[LDA] Ti3N in No. 167, dilute Ca solute: solution energy of Ca on the Ti site = 2.56 eV, Ti-site substitutional solution enthalpy of Ca at solute saturation = 2.56 eV, misfit volume of substitutional calcium on the titanium sublattice = 7.3 Å3